First-principles data

Q: What does r²SCAN with half a core hole give for an O atom (of a hydroxyl; neighbours Zn at 2.00 Å (which has 4 O), Zn at 2.06 Å (4 O), Zn at 2.11 Å (4 O); H at 0.987 Å; 0.99 Å from the defect) at interstitial H (charge +1; as a hydroxyl; nearest metals Zn at 2.4 Å, Zn at 2.4 Å, Zn at 2.7 Å, In at 2.8 Å and Ga at 2.9 Å) in low-density amorphous InGaZnO4 (5.24 g/cm³) (remark: such values missed their lab check; a learned potential made the glass; includes a lasting rearrangement of the glass)?
A: The shift of the onset of the O K-edge absorption (relative to the same atom without the defect) is 2.28 eV and the shift of the centroid of the O K-edge absorption (relative to the same atom without the defect) is 1.59 eV.